{"formula": "CaAlGeN3", "sg": "Cc", "xc": "r²SCAN+rVV10", "pressure coefficient of the mean refractive index [10⁻³ per GPa]": -2.21, "highest photoelastic stress coefficient [per TPa]": 5.60, "maximum M2 (longitudinal acoustic mode) [10⁻¹⁵ s³/kg]": 1.62, "largest Brillouin scattering figure of merit n⁷p²/ρv [10⁻⁹ m² s/kg]": 23.0}
{"formula": "erbium trichloride", "sg": "Pnnm", "xc": "r²SCAN+rVV10", "pressure coefficient of the mean refractive index [10⁻³ per GPa]": 29.63, "highest photoelastic stress coefficient [per TPa]": 8.40, "maximum M2 (longitudinal acoustic mode) [10⁻¹⁵ s³/kg]": 23.81, "largest Brillouin scattering figure of merit n⁷p²/ρv [10⁻⁹ m² s/kg]": 321}
{"formula": "Lu2BeO4", "sg": "Pnma", "xc": "DFT-r2SCAN", "pressure coefficient of the mean refractive index [10⁻³ per GPa]": 2.32, "highest photoelastic stress coefficient [per TPa]": 4.67, "maximum M2 (longitudinal acoustic mode) [10⁻¹⁵ s³/kg]": 1.90, "largest Brillouin scattering figure of merit n⁷p²/ρv [10⁻⁹ m² s/kg]": 46.8}
{"formula": "KScS2", "sg": "R-3m", "xc": "r²SCAN+rVV10", "pressure coefficient of the mean refractive index [10⁻³ per GPa]": 9.89, "highest photoelastic stress coefficient [per TPa]": 6.74, "maximum M2 (longitudinal acoustic mode) [10⁻¹⁵ s³/kg]": 3.57, "largest Brillouin scattering figure of merit n⁷p²/ρv [10⁻⁹ m² s/kg]": 322}
{"formula": "bismuth sesquioxide", "sg": "C2/c", "xc": "r²SCAN+rVV10", "pressure coefficient of the mean refractive index [10⁻³ per GPa]": 46.08, "highest photoelastic stress coefficient [per TPa]": 46.3, "maximum M2 (longitudinal acoustic mode) [10⁻¹⁵ s³/kg]": 127.10, "largest Brillouin scattering figure of merit n⁷p²/ρv [10⁻⁹ m² s/kg]": 1029.9}
{"formula": "Na3BiSe3", "sg": "P213", "xc": "DFT-r2SCAN", "pressure coefficient of the mean refractive index [10⁻³ per GPa]": 93.75, "highest photoelastic stress coefficient [per TPa]": 50.73, "maximum M2 (longitudinal acoustic mode) [10⁻¹⁵ s³/kg]": 298.33, "largest Brillouin scattering figure of merit n⁷p²/ρv [10⁻⁹ m² s/kg]": 3307.6}
{"formula": "disodium trisulfide", "sg": "C2/c", "xc": "r²SCAN+rVV10", "pressure coefficient of the mean refractive index [10⁻³ per GPa]": 48.07, "highest photoelastic stress coefficient [per TPa]": 61.7, "maximum M2 (longitudinal acoustic mode) [10⁻¹⁵ s³/kg]": 131.61, "largest Brillouin scattering figure of merit n⁷p²/ρv [10⁻⁹ m² s/kg]": 4995}
{"formula": "Rb2TlP7", "sg": "P1", "xc": "r²SCAN+rVV10", "pressure coefficient of the mean refractive index [10⁻³ per GPa]": 104.44, "maximum M2 (longitudinal acoustic mode) [10⁻¹⁵ s³/kg]": 468.92, "largest Brillouin scattering figure of merit n⁷p²/ρv [10⁻⁹ m² s/kg]": 4807.5}
{"formula": "NaW2SbO8", "sg": "P1", "xc": "r²SCAN+rVV10", "pressure coefficient of the mean refractive index [10⁻³ per GPa]": 36.31, "maximum M2 (longitudinal acoustic mode) [10⁻¹⁵ s³/kg]": 94.97, "largest Brillouin scattering figure of merit n⁷p²/ρv [10⁻⁹ m² s/kg]": 1485}
{"formula": "MoTe3O9", "sg": "P31c", "xc": "DFT-PBEsol", "pressure coefficient of the mean refractive index [10⁻³ per GPa]": 42.82, "highest photoelastic stress coefficient [per TPa]": 10.95, "maximum M2 (longitudinal acoustic mode) [10⁻¹⁵ s³/kg]": 99.27, "largest Brillouin scattering figure of merit n⁷p²/ρv [10⁻⁹ m² s/kg]": 1873.7}
{"formula": "NH4In8(PH4)I10", "sg": "P-4", "xc": "r²SCAN+rVV10", "pressure coefficient of the mean refractive index [10⁻³ per GPa]": 127.17, "maximum M2 (longitudinal acoustic mode) [10⁻¹⁵ s³/kg]": 755.08, "largest Brillouin scattering figure of merit n⁷p²/ρv [10⁻⁹ m² s/kg]": 5467}
{"formula": "inverse perovskite lithium strontium hydride", "sg": "Pm-3m", "xc": "r²SCAN+rVV10", "pressure coefficient of the mean refractive index [10⁻³ per GPa]": 6.86, "highest photoelastic stress coefficient [per TPa]": 10.62, "maximum M2 (longitudinal acoustic mode) [10⁻¹⁵ s³/kg]": 2.70, "largest Brillouin scattering figure of merit n⁷p²/ρv [10⁻⁹ m² s/kg]": 208.8}